Simulation summary

PBEsol predicts that Sc<sub>2</sub>MnS<sub>4</sub> (C2/m) has a calculated largest gap near E<sub>F</sub> of 0.239 eV and a calculated E<sub>LUMO</sub> − E<sub>HOMO</sub> of 0.239 eV.
rev-vdW-DF2 gives a neutral vacancy on the Zn sublattice (V<sub>Zn</sub>) (next to 2 Zn) in Sr<sub>3</sub>Zn<sub>3</sub>Al (P-1) (supercell of 28 atoms) a D(E) averaged from about 0.4 eV below to about 0.4 eV above E<sub>F</sub> of 0.733 states/eV per atom.
rVV10 gives Sc<sub>2</sub>Bi<sub>2</sub>Sb<sub>2</sub>Te<sub>9</sub> (Cm) (remark: doubtful: differences from other cells or methods may come from unequal k-meshes, smearings or other settings) a m<sub>e</sub>* of 0.84 m0.
HSE06 gives Hf at the vanadium position (Hf<sub>V</sub>) in scandium vanadate (Cmcm) (substituted fraction x = 1/6) a ΔE<sub>sub</sub> of 1.6 eV.
HSEsol predicts that Ti<sub>6</sub>CoGa<sub>2</sub> (P-62m) has a D(E) averaged from about 0.4 eV below to about 0.4 eV above E<sub>F</sub> of 0.817 states/eV per atom.
r2SCAN predicts that the (11-20) Ti<sub>2</sub>Co<sub>2</sub>NiSi<sub>4</sub> surface (P-3m1) (7.6 Å thick layer) has an E<sub>vac</sub> − E<sub>F</sub> of 4.5 eV.
HSE06 predicts that the (111) rubidium hexaiodopalladate surface (Fm-3m) (6.4 Å thick layer) has a calculated E<sub>gap</sub> of 1.2 eV.
PET-OMat-S (machine-learned potential) gives LaYNiCu (F-43m) a ΔH<sub>f</sub> of -0.2 eV/atom.
r2SCAN gives W<sub>2</sub>Co<sub>3</sub> (Fdd2) a density of 14.68 g/cm³, a mean nearest-neighbour distance of 2.369 angstrom, a lattice parameter along the a axis of 8.168 angstrom, a b of 11.76 angstrom, a unit-cell parameter c of 5.129 angstrom and an average distance between W and its 8 nearest neighbours of 2.553 angstrom.
PBEsol predicts that Pd at the Pt position (Pd<sub>Pt</sub>) in Ta<sub>4</sub>Pt (I4/m) (substituted fraction x = 1/5) has a D(E) averaged from about 0.4 eV below to about 0.4 eV above E<sub>F</sub> of 0.767 states/eV per atom.
PBEsol predicts that As at the Ge position (As<sub>Ge</sub>) in Zr<sub>4</sub>NiGe (I422) (substituted fraction x = 1/4) has a D(E) averaged from about 0.4 eV below to about 0.4 eV above E<sub>F</sub> of 1.072 states/eV per atom.
HSE06 gives the (100) surface of GaAl2PSb2 (Imm2) (6.3 Å film) an electron affinity of 4.8 eV.